{"compound": "PbHfO3", "space_group": "P4mm, No. 99", "system": "[001] axis strained uniaxially by +1.6%", "method": "PET-OMat-S (machine-learned potential)", "energy relative to the unstrained structure [meV/atom]": 1.418, "tension-positive uniaxial stress [GPa]": 1.808}
{"compound": "hexagonal InGaO3", "space_group": "P6_3/mmc, No. 194", "system": "[0001] axis strained uniaxially by +0.5%", "method": "DFT-PBEsol", "energy relative to the unstrained structure [meV/atom]": 0.150, "tension-positive uniaxial stress [GPa]": 0.975}
{"compound": "ordered Sn0.25Si0.25Ge0.5", "space_group": "P6_3mc, No. 186", "system": "biaxially strained by +1.6% in the (0001) plane, cell otherwise fixed", "method": "MACE-MPA-0 (machine-learned potential)", "energy relative to the unstrained structure [meV/atom]": 5.573, "direction-averaged in-plane stress σip (positive for tension) [GPa]": 2.087}
{"compound": "sinoite (Si2N2O)", "system": "-1.2% (010) biaxial strain", "method": "DFT-PBEsol", "energy relative to the unstrained structure [meV/atom]": 3.661, "direction-averaged in-plane stress σip (positive for tension) [GPa]": -3.859}
{"compound": "Sn2Ge2SeTe3", "space_group": "Cm", "system": "+0.8% uniaxial strain along [001]", "method": "PET-OMat-S (machine-learned potential)", "energy relative to the unstrained structure [meV/atom]": 0.153, "tension-positive uniaxial stress [GPa]": 0.209}
{"compound": "ringwoodite (Mg2SiO4)", "system": "+1.8% shear deformation between [001] and [110]", "method": "DFT-PBE", "energy relative to the unstrained structure [meV/atom]": 1.261, "τ_shear [GPa]": 2.255}
{"compound": "MnP-type PtSi", "system": "-0.75% (010) biaxial strain", "method": "MACE-MPA-0 (machine-learned potential)", "energy relative to the unstrained structure [meV/atom]": 1.326, "direction-averaged in-plane stress σip (positive for tension) [GPa]": -1.874}
{"compound": "FeCd13", "space_group": "C2/m, No. 12", "system": "uniaxial [010] strain of +3%, laterally clamped", "method": "PET-OMat-S (machine-learned potential)", "energy relative to the unstrained structure [meV/atom]": 3.022, "tension-positive uniaxial stress [GPa]": 1.450}